DFT results

Al4 As2 Ga1 N3 in #1; HSE06; cell volume per atom 14.5 A^3/atom
BaPtPdIn2 in P4/nmm; PET-MAD-S 1.6 (machine-learned potential) (remark: without LO-TO splitting); maximum zone-center phonon frequency (no LO-TO splitting) 162 1/cm
Ir1 Mg1 Ta1 Zn1 in #216, (110)-oriented surface, 8.9 Å film; r2SCAN+SOC; work function 4.36 eV
Hf2 Te6 V1 in #12, sheet, 2 layers; PBEsol (remark: doubtful); N(E) within ~0.2 eV of E_F 0.567 states/eV per atom
ZrSnSe4 in Pmn21, sheet, 1 layer; rVV10; heat of formation -0.65 eV/atom
HfGe5N8 in R-3m, O substituting for N (next to 4 Ge), 1 in 16; PBEsol; substitutional energy -1.54 eV
Sc6CoAg2 in Amm2, neutral Ag vacancy, 27-atom cell, from the pure elements; r2SCAN+rVV10; energy of formation 1.28 eV
Co3 Ir1 Ni2 in #156, (11-20)-oriented surface, 3.8 Å film; LDA; work function 4.66 eV